Computed values

formula  system  functional  remark  thermochemical threshold energy at 0 K [eV]
gas-phase dissociative electron attachment e⁻ + Zr(tBu)(OMe)3 → Zr(tBu)(OMe)2⁻ + OCH3  -  r²SCAN-D4//ωB97X-D3(BJ)  not checked against measurements  4.69
gas-phase dissociative electron attachment e⁻ + Zr(vinyl)(NMe2)3 → Zr(vinyl)(NMe2)2 + NMe2⁻  -  ωB97M-V//ωB97X-D3(BJ)  not checked against measurements  3.32
the gas-phase dissociative electron attachment e⁻ + Zr(SiMe3)(OMe)3 → Zr(SiMe3)(OMe)2 + OCH3⁻  -  B2GP-PLYP-D3(BJ)//ωB97X-D3(BJ)  not checked against measurements  3.82
gas-phase dissociative electron attachment e⁻ + Y(NH2)(OEt)2 → Y(OEt)2⁻ + NH2  -  r²SCAN-D4//ωB97X-D3(BJ)  not checked against measurements  3.19
the gas-phase dissociative electron attachment e⁻ + Cu(Me-amd)2 → Cu(Me-amd)⁻ (rearranged) + Me-amd  Me-amd: N,N'-dimethylacetamidinato  PBE0-D3(BJ)//ωB97X-D3(BJ)  not checked against measurements  2.01
gas-phase dissociative electron attachment e⁻ + Te(NEtMe)2 → Te(NEtMe)⁻ + NEtMe  -  CCSD(T)//ωB97X-D3(BJ)  not checked against measurements  0.13
Co(CF₃)(CO)₂⁺ + CO + 2e⁻ channel in electron ionization of gas-phase Co(CF₃)(CO)₃  -  B2GP-PLYP-D3(BJ)//ωB97X-D3(BJ)  not checked against measurements; a ground state's spin is unsure  10.14
gas-phase ion-pair formation e⁻ + BMe2(SiMe3) → BMe(SiMe3)⁺ + CH3⁻ + e⁻  -  ωB97M-V//ωB97X-D3(BJ)  not checked against measurements  10.08
gas-phase dissociative ionization of MoCl₅[N(SiMe3)2] by electron impact into MoCl₅⁺, neutral N(SiMe3)2 and 2 electrons  hmds: bis(trimethylsilyl)amido  ωB97M-V//ωB97X-D3(BJ)  not checked against measurements  10.80
gas-phase dissociative ionization e⁻ + TiCl3(hfac) → TiCl2(hfac) + Cl⁺ + 2 e⁻  hfac: hexafluoroacetylacetonato  B2GP-PLYP-D3(BJ)//ωB97X-D3(BJ)  not checked against measurements  16.16
TiCl₃⁻ + allyl⁺ ion pair formed from gas-phase Ti(allyl)Cl₃ by electron impact, e⁻ + Ti(allyl)Cl₃ → TiCl₃⁻ + allyl⁺ + e⁻  -  CCSD(T)//ωB97X-D3(BJ)  not checked against measurements; some of this molecule's thresholds have a large triples correction  8.16
e + SiCl₂(THF) → SiCl₂⁻ + THF (dissociative attachment, gas phase)  thf: tetrahydrofuran  CCSD(T)//ωB97X-D3(BJ)  not checked against measurements  -0.35
gas-phase dissociative electron attachment e⁻ + MoO2(NH2)(iPr-amd) → MoO2(iPr-amd) + NH2⁻  iPr-amd: N,N'-diisopropylacetamidinato  ωB97M-V//ωB97X-D3(BJ)  not checked against measurements  2.00
dissociative attachment of a free electron to TeH(NiPr₂) (gas phase, products Te(NiPr₂)⁻ and H)  -  B2GP-PLYP-D3(BJ)//ωB97X-D3(BJ)  not checked against measurements  0.89
the gas-phase dissociative electron attachment e⁻ + Si(OMe)3(Me-amd) → Si(OMe)2(Me-amd) + OCH3⁻  Me-amd: N,N'-dimethylacetamidinato  r²SCAN-D4//ωB97X-D3(BJ)  not checked against measurements  3.04
gas-phase ion-pair formation e⁻ + MoO2H(iPr-amd) → Mo(O)H(iPr-amd)⁺ + O⁻ + e⁻  iPr-amd: N,N'-diisopropylacetamidinato  B2GP-PLYP-D3(BJ)//ωB97X-D3(BJ)  not checked against measurements  11.58